MgSiO₃ in the amorphous state, one He atom, at one cell's bottleneck, in a ring of 2 Mg, 3 Si and 5 O atoms, centred 1.82 Å from the nearest atom of the undisturbed glass, closest contact He to Mg 1.88 Å, at the transition state
functional: r2SCAN+rVV10
remark: a learned potential made the glass
Bader charge on He: -0.04 e
greatest distance moved by any atom of the glass: 0.28 Å
glass deformation energy E_def: 0.17 eV

trinickel silicide (Pm3̄m, No. 221), He interstitial defect, ground-state configuration, He adjacent to 3 Ni and 1 Si
functional: r2SCAN
Bader charge on He: -0.11 e
V_Bader(He): 3.3 Å^3

Si-rich a-SiN:H with 13 at.% H (Si₅₂N₅₆H₁₆ model), one He atom, solute at rest in its lowest-energy site in one amorphous cell, centred 2.48 Å from the nearest atom of the solute-free host, minimum solute–host separation r(He–H) = 2.51 Å
functional: r2SCAN+rVV10
remark: the glass is a bond-switching model
Bader charge on He: -0.02 e
greatest distance moved by any atom of the glass: 0.03 Å
glass deformation energy E_def: 0.00 eV

IrAl (Pm3̄m, No. 221), bound He–vacancy pair, with the vacancy on the Ir site,, He coordinated by 8 Al and 6 Ir
functional: r2SCAN
remark: the real crystal is probably full of vacancies, unlike this ideal one
Bader charge on He: -0.14 e
V_Bader(He): 5.1 Å^3

amorphous GeSe, one He atom, at one cell's bottleneck, in a ring of 11 Ge and 8 Se atoms, centred 2.29 Å from the nearest atom of the undisturbed glass, closest contact He to Ge 2.53 Å, at the transition state
functional: r2SCAN+rVV10
remark: a learned potential made the glass
Bader charge on He: -0.06 e
greatest distance moved by any atom of the glass: 0.26 Å
glass deformation energy E_def: 0.15 eV